Computed values

crystal	space group	case	theory	result
C7H6ClFN2S	P-1	-	r2SCAN+SOC	valence-band spin splitting 0.00 meV; valence-band spin-splitting coefficient α 0.00 eV Å; energy separation of the spin-split conduction bands 0.00 meV; CB spin-splitting coefficient α 0.00 eV Å
CaRu2GeAs	I4mm	99Ru Mössbauer spectrum	r²SCAN	Ru isomer shift relative to Ru metal -0.54 mm/s; ruthenium nuclear quadrupole coupling e²Qq 0.29 mm/s; electric field gradient V_zz at Ru 3.72 ×10²¹ V/m²; quadrupole asymmetry parameter for ruthenium 0.22
C18H17BrO4	P-1	-	HSE	computed energy gap 2.81 eV
BiSc4SbSe2	P2/m	-	r²SCAN	heat of formation -1.37 eV atom⁻¹
PtNiMnTa	Pmmm	-	r²SCAN	average Bader volume of Ta 13.2 Å3; average Bader volume of Mn 11.0 Å3; average Bader volume of Ni 12.0 Å3; average Bader volume of Pt 19.0 Å3
Zr3PS3	I4_132	-	r²SCAN	average Bader volume of Zr 13.2 Å3; average Bader volume of P 22.5 Å3; average Bader volume of S 26.5 Å3
C24H42As2Br2Pd	P-1	-	r2SCAN+SOC	valence-band spin splitting 0.00 meV; valence-band spin-splitting coefficient α 0.00 eV Å; energy separation of the spin-split conduction bands 0.00 meV; CB spin-splitting coefficient α 0.00 eV Å
ULuCsS5	Cmcm	-	r2SCAN+rVV10	energy offset ΔE to the next same-spin valence band 0.01 eV